Calculated properties

ZnAg5 (P4/mmm) was studied in HSE06 (remark: doubtful: it includes the strain energy of another functional's geometry), where its enthalpy of formation equals -0.02 eV per atom.
Within PET-MAD-S 1.6 (machine-learned potential), Ga3AlAs3Bi (R3m) is found to have an enthalpy of formation of -0.33 eV per atom.
Within optB88-vdW, In7P4As3 (R3m) (remark: doubtful: it includes the strain energy of another functional's geometry) is found to have an enthalpy of formation of -0.20 eV per atom.
Within PBEsol, Ta2WVC4 (Cmmm) is found to have an enthalpy of formation of -0.41 eV per atom.